Computed values

Task: estimate the HSE06 ΔSCF on r2SCAN geometries result for an O atom (neighbours Ga at 1.87 Å (which has 4 O), Ga at 1.89 Å (5 O), Ga at 1.99 Å (5 O)) in amorphous oxide of In and Ga in the atomic ratio 1:5 (sample 5, generated by quenching, no defect introduced) (remark: not checked against measurements; a learned potential made the glass).
Answer: O 1s core-level binding energy shift relative to the O average in the defect-free film -0.12 eV

Task: estimate the r2SCAN+rVV10 result for ZrO2 with the monoclinic P21/c structure and dual cation substitution by Ba (3.12%) and Nb (6.25%) (0 GPa, Zr29Nb2BaO64 quasirandom supercell, single configuration) (remark: not checked against measurements).
Answer: total energy difference with respect to the polar Pca2_1 polymorph -26.7 meV per formula unit

Task: estimate the hybrid DFT (HSE06) result for the Mg_C-As_C associate in diamond (carbon) (charge 0, spin 1/2, about C3v symmetry, nucleus: C with 4 C at 1.53 to 1.54 Å, 6.1 Å from the atom with the most spin, mean of 3 alike).
Answer: isotropic ¹³C hyperfine coupling constant 6.84 MHz, dipolar ¹³C hyperfine coupling constant T (A∥ = a_iso + 2T) 0.75 MHz, ∫(ρ↑ − ρ↓) dV over the atom's Voronoi cell 0.005 electrons, N_s↑ − N_s↓ in the atom's PAW sphere 0.001 electrons and PAW-sphere p spin population of the atom 0.003 electrons

Q: What does PBEsol on HSE06 geometries give for the V_Si-Te_Si associate in diamond cubic silicon [Fd-3m, #227] (charge 0, spin 1, about C3v symmetry, nucleus: Si with 3 Si at 2.35 to 2.37 Å, with the most spin, mean of 3 alike) (remark: the ground state is unsure; the isotropic part lacks core polarization)?
A: The ²⁹Si isotropic hyperfine coupling constant is -169 MHz and the anisotropic ²⁹Si hyperfine constant b (A∥ = a + 2b) is -14.2 MHz.